Calculated properties

Task: estimate the LDA result for tetragonal Ni2Sb2Sr (I4/mmm, tetragonal).
Answer: formation energy from the elements -0.6 eV/atom

Task: estimate the LDA result for Na2TaBr6 (Fm-3m) (remark: doubtful: it includes the strain energy of another functional's geometry).
Answer: formation energy from the elements -1.3 eV/atom

Q: What does PBEsol give for rhombohedral AgAu2CuIn2 (R3m, rhombohedral)?
A: The formation energy from the elements is 0.0 eV/atom.

Q: What does TM give for InHf5N4 (C2/m) (remark: doubtful: it includes the strain energy of another functional's geometry)?
A: The formation energy from the elements is -1.0 eV/atom.

Task: estimate the HSE06 result for rhombohedral Cd5Hg2Se7 (R3m, rhombohedral).
Answer: formation energy from the elements -0.6 eV/atom

Task: estimate the r2SCAN result for cubic Ir7Zr (Fm-3m, cubic).
Answer: formation energy from the elements -0.4 eV/atom

Q: What does MACE-MPA-0 (machine-learned potential) give for hexagonal AsCoNi (P-62m, hexagonal)?
A: The formation energy from the elements is -0.2 eV/atom.

Q: What does MACE-MPA-0 (machine-learned potential) give for Mn3Ta5 (P4/mmm)?
A: The formation energy from the elements is -0.2 eV/atom.

Task: estimate the revTPSS result for hexagonal CoIrSi (P63/mmc, hexagonal) (remark: doubtful: it includes the strain energy of another functional's geometry).
Answer: formation energy from the elements -0.5 eV/atom

Q: What does rev-vdW-DF2 give for Ge2Sn3S6Se4 (P3m1)?
A: The formation energy from the elements is -0.3 eV/atom.

Task: estimate the PBEsol result for Cu2HgGeSe3Te (Aem2).
Answer: formation energy from the elements -0.2 eV/atom

Task: estimate the SevenNet-l3i5 (machine-learned potential) result for MgLaNi2P2 (P-3m1).
Answer: formation energy from the elements -0.9 eV/atom

Task: estimate the PBEsol result for monoclinic Cd3Cl3Sb (Pm, monoclinic).
Answer: formation energy from the elements -0.7 eV/atom

Task: estimate the PBEsol result for trigonal Mg5Se5TeZn (P3, trigonal).
Answer: formation energy from the elements -1.0 eV/atom

Q: What does HSE06 give for beta-berlinite (AlO4P)?
A: The formation energy from the elements is -2.8 eV/atom.
In the lab, AlO4P (α, berlinite) shows a formation enthalpy of -1733.8 kJ/mol, or -2.995 eV/atom (298.15 K).

Q: What does PBEsol give for tetragonal InPd5Sc4 (P4/mmm, tetragonal)?
A: The formation energy from the elements is -0.8 eV/atom.

Q: What does AM05 give for Cr3C2 (Cmcm) (remark: doubtful: it includes the strain energy of another functional's geometry)?
A: The formation energy from the elements is -0.1 eV/atom.
When Cr3C2 (Pnma) is measured, the formation enthalpy is -85.1 kJ/mol (298 K).

Task: estimate the optB88-vdW result for monoclinic InSn2Te4 (P2/m, monoclinic) (remark: doubtful: it includes the strain energy of another functional's geometry).
Answer: formation energy from the elements -0.2 eV/atom

Q: What does PET-MAD-S 1.6 (machine-learned potential) give for CSZr2 MAX phase (P63/mmc, hexagonal)?
A: The formation energy from the elements is -1.6 eV/atom.

Q: What does optB88-vdW give for trigonal As2HfPb2Zr3 (P3m1, trigonal) (remark: doubtful: it includes the strain energy of another functional's geometry)?
A: The formation energy from the elements is -0.6 eV/atom.

Task: estimate the PBEsol result for Mg2Hf2Mn (I4/mmm).
Answer: formation energy from the elements 0.0 eV/atom

Task: estimate the OFR2 result for cubic RuTaW2 (Fm-3m, cubic).
Answer: formation energy from the elements 0.1 eV/atom

Q: What does PBEsol give for trigonal AlAs3Ga3Sb (P3m1, trigonal)?
A: The formation energy from the elements is -0.3 eV/atom.

Task: estimate the r2SCAN result for Ag2SbOF5 (Imm2).
Answer: formation energy from the elements -1.8 eV/atom

Task: estimate the PET-OMat-S (machine-learned potential) result for orthorhombic FeN4Ru (P21212, orthorhombic).
Answer: formation energy from the elements 0.2 eV/atom

Task: estimate the MACE-MPA-0 (machine-learned potential) result for monoclinic CrReV8 (C2/m, monoclinic).
Answer: formation energy from the elements -0.1 eV/atom

Q: What does N12 give for rhombohedral GePb3Se4 (R-3m, rhombohedral) (remark: doubtful: it includes the strain energy of another functional's geometry)?
A: The formation energy from the elements is -0.3 eV/atom.

Q: What does PBEsol give for tetragonal CuGa3Y2Zn4 (P-4m2, tetragonal)?
A: The formation energy from the elements is -0.4 eV/atom.

Task: estimate the PBEsol result for monoclinic FeO6RuTi2 (Cm, monoclinic).
Answer: formation energy from the elements -2.0 eV/atom

Q: What does HSE06 give for tetragonal MgPt6Ti (P4/mmm, tetragonal) (remark: doubtful: it includes the strain energy of another functional's geometry)?
A: The formation energy from the elements is -0.9 eV/atom.

Q: What does PBEsol give for Mg2Hg2S3Se (R-3m)?
A: The formation energy from the elements is -0.7 eV/atom.

Q: What does PBEsol give for NaMgAsO4 (I-4)?
A: The formation energy from the elements is -2.0 eV/atom.